First-principles data

Formula; Space group; Theory; Remark; Formation energy [eV/atom]
WGeSi; I4mm, #107; vdW-DF2; doubtful: it includes the strain energy of another functional's geometry; 0.4